Calculated properties

1. PtIn2GeO6 (space group #146), uniaxial [0001] strain of +3.6%, laterally clamped: HSE06 hybrid DFT strain energy 9.689 meV atom⁻¹, uniaxial stress σ (positive in tension) 7.648 GPa